Simulation summary

r2SCAN meta-GGA run on Fr4Pa3O10 in #139 finished: PDOS(EF) of protactinium 6d orbitals per eV per atom of Pa = 0.026, PDOS(EF) of protactinium 5f orbitals per eV per atom of Pa = 0.13, PDOS(EF) of oxygen 2p orbitals per eV per atom of O = 0.51
r2SCAN+rVV10 run on Eu3O(OH)4 in #164 finished: PDOS(EF) of europium 5d orbitals per eV per atom of Eu = 0.020, PDOS(EF) of europium 4f orbitals per eV per atom of Eu = 0.73, PDOS(EF) of oxygen 2p orbitals per eV per atom of O = 0.014, PDOS(EF) of hydrogen 1s orbitals per eV per atom of H = 0.002